Task: estimate the LC-ωPBE-D3(BJ)/SMD//B3LYP-D4 result for the aqueous cleavage of the Si-N bond of Si(NH2)2(OH)-N(SiH3)2 (a cluster model of silicon nitride) by two HF (3 further explicit waters, etchant at 1 mol/L, its parts already together, associative path) (remark: this method missed its lab check).
Answer: ΔG(INT3, adduct) vs. separated reactants at 25 °C -108.2 kJ mol⁻¹, G(TS4) − G(separated reactants) at 25 °C (TS4 involving 2 H transfers) -37.9 kJ mol⁻¹, ΔG of adduct intermediate IM4 with respect to the separate reactants at 25 °C -38.5 kJ mol⁻¹, Gibbs free energy of TS5 (H transfer) relative to the separated reactants at 25 °C -32.7 kJ mol⁻¹, Gibbs energy change from the separated reactants to the fifth intermediate (adduct) at 25 °C -39.0 kJ mol⁻¹ and Gibbs energy ΔG of transition state 6 (silicon–nitrogen bond cleavage) at 25 °C referenced to the reactants at infinite separation -31.4 kJ mol⁻¹

Q: What does LC-ωPBE-D3(BJ)/SMD//B3LYP-D4 give for the cleavage of the Si–O bond by HF in water for the Si(OH)3-OSi(OH)3 cluster model of SiO2 (1 additional explicit water molecule(s), etchant 1 mol/L, associative pathway) (remark: this method missed its lab check)?
A: The ΔG(INT3, adduct) vs. separated reactants at 25 °C is 38.1 kJ mol⁻¹ and the ΔG(separated reactants → product complex) at 25 °C is 13.2 kJ mol⁻¹.

Task: estimate the PBE0-D3(BJ)/SMD//B3LYP-D4 result for the Si–N bond-breaking reaction between H2F3⁻ and a cluster mimicking silicon nitride (Si(NHSiH3)F2-NHSiH3) under aqueous conditions (3 additional explicit water molecules, 1 M etchant, associative mechanism) (remark: this method missed its lab check).
Answer: ΔG(INT3, adduct) vs. separated reactants at 25 °C -17.4 kJ mol⁻¹, ΔG of adduct intermediate IM4 with respect to the separate reactants at 25 °C -68.2 kJ mol⁻¹ and ΔG(separated reactants → product complex) at 25 °C -89.4 kJ mol⁻¹

Q: What does r2SCAN-D4/SMD//B3LYP-D4 give for the cleavage of the Si–O bond by H2O2 (O–O bond retained) in water for the SiF3-OSiH3 cluster model of SiO2 (3 additional explicit water molecules, 1 M etchant, associative mechanism) (remark: this method missed its lab check)?
A: The ΔG(INT3, adduct) vs. separated reactants at 25 °C is 40.3 kJ mol⁻¹, the TS4 Gibbs energy ΔG referenced to the separate reactants at 25 °C (Si–O bond rupture) is 50.2 kJ mol⁻¹ and the ΔG(separated reactants → product complex) at 25 °C is 29.4 kJ mol⁻¹.

Task: estimate the r2SCAN-D4/SMD//B3LYP-D4 result for NH3-mediated aqueous Si–O bond hydrolysis in the Si(NH2)2(OH)-OSiH3 cluster model of SiO_xN_y (3 additional explicit water molecules, 1 M etchant, associative mechanism) (remark: this method missed its lab check).
Answer: ΔG(INT3, adduct) vs. separated reactants at 25 °C -13.9 kJ mol⁻¹, G(TS4) − G(separated reactants) at 25 °C (TS4 involving 2 H transfers) 12.4 kJ mol⁻¹, ΔG of adduct intermediate IM4 with respect to the separate reactants at 25 °C 0.2 kJ mol⁻¹, Gibbs energy of the fifth transition state relative to the separated reactants (Si-O forms, 25 °C) 45.7 kJ/mol, Gibbs energy change from the separated reactants to the fifth intermediate (adduct) at 25 °C -21.6 kJ mol⁻¹ and Gibbs energy ΔG of transition state 6 (silicon–oxygen bond cleavage) at 25 °C referenced to the reactants at infinite separation 38.7 kJ mol⁻¹

Task: estimate the ωB97M-V/C-PCM//B3LYP-D4 result for rupture of the Si–O bond of SiF3-OSiH3 (a molecular model of SiO2) on attack by acetic acid in water (3 additional explicit water molecules, 1 M etchant, associative mechanism) (remark: this method missed its lab check).
Answer: ΔG(INT3, adduct) vs. separated reactants at 25 °C 40.0 kJ mol⁻¹, TS4 Gibbs energy ΔG referenced to the separate reactants at 25 °C (Si–O bond rupture) 57.0 kJ mol⁻¹ and ΔG(separated reactants → product complex) at 25 °C 41.0 kJ mol⁻¹

Task: estimate the PBE0-D3(BJ)/SMD//B3LYP-D4 result for Si-Si scission of Si(NH2)3-SiH3 by HF2⁻, aqueous phase, Si-rich SiN_x cluster model (3 additional explicit water molecules, 1 M etchant, associative mechanism) (remark: this method missed its lab check).
Answer: INT3 free energy at 25 °C referenced to infinitely separated reactants (after bond scission, with a new group on the reaction center) -27.8 kJ mol⁻¹, free energy of the H-transfer transition state TS4 relative to the isolated reactants at 25 °C -2.5 kJ mol⁻¹ and ΔG(separated reactants → product complex) at 25 °C -106.2 kJ mol⁻¹

Task: estimate the r2SCAN-D4/SMD//B3LYP-D4 result for the O-O-bond-conserving cleavage of the Si-N bond of Si(NH2)(OH)2-N(SiH3)2 by anionic HO2⁻ in water (cluster model of silicon nitride) (3 additional explicit water molecules, 1 M etchant, associative mechanism) (remark: this method missed its lab check).
Answer: ΔG(INT3, adduct) vs. separated reactants at 25 °C -5.8 kJ mol⁻¹, ΔG of adduct intermediate IM4 with respect to the separate reactants at 25 °C 31.0 kJ mol⁻¹, relative free energy ΔG of the Si–N bond-breaking transition state TS5 at 25 °C (separated reactants taken as zero) 32.2 kJ mol⁻¹ and ΔG(separated reactants → product complex) at 25 °C -44.1 kJ mol⁻¹

Task: estimate the ωB97M-V/SMD//B3LYP-D4 result for the cleavage of the Ge–Ge bond in the Ge cluster model Ge(OH)2F-GeH3 by aqueous OH⁻ (3 additional explicit water molecules, 1 M etchant, associative mechanism) (remark: this method missed its lab check).
Answer: INT3 free energy at 25 °C referenced to infinitely separated reactants (after bond scission, with a new group on the reaction center) 57.2 kJ mol⁻¹, free energy of the H-transfer transition state TS4 relative to the isolated reactants at 25 °C 58.9 kJ mol⁻¹ and ΔG(separated reactants → product complex) at 25 °C -37.5 kJ mol⁻¹

Q: What does DLPNO-CCSD(T)/CBS//B3LYP-D4 plus ωB97M-V/SMD solvation give for H3O⁺-mediated Si–N hydrolysis in the SiN_x cluster model Si(NHSiH3)2F-NHSiH3 in aqueous acid (3 additional explicit water molecules, 1 M etchant, associative mechanism) (remark: this method missed its lab check)?
A: The ΔG(INT3, adduct) vs. separated reactants at 25 °C is 36.2 kJ mol⁻¹ and the ΔG of adduct intermediate IM4 with respect to the separate reactants at 25 °C is 7.4 kJ mol⁻¹.

Task: estimate the PBE0-D3(BJ)/SMD//B3LYP-D4 result for the aqueous cleavage of the Si-N bond of SiF3-NHSi(OH)3 (a cluster model of silicon nitride) by water (helped by H3PO4) (3 further explicit waters, etchant at 1 mol/L, associative path) (remark: this method missed its lab check).
Answer: ΔG(INT3, adduct) vs. separated reactants at 25 °C -30.6 kJ mol⁻¹, ΔG of adduct intermediate IM4 with respect to the separate reactants at 25 °C -20.8 kJ mol⁻¹, Gibbs energy change from the separated reactants to the fifth intermediate (adduct) at 25 °C 20.3 kJ mol⁻¹, Gibbs energy ΔG of transition state 6 (silicon–oxygen bond cleavage) at 25 °C referenced to the reactants at infinite separation 25.6 kJ mol⁻¹, free energy of the sixth intermediate, an adduct, with respect to the isolated reactants at 25 °C -17.1 kJ mol⁻¹ and ΔG(TS7) vs. separated reactants, Si–N bond breaking, T = 25 °C -6.9 kJ mol⁻¹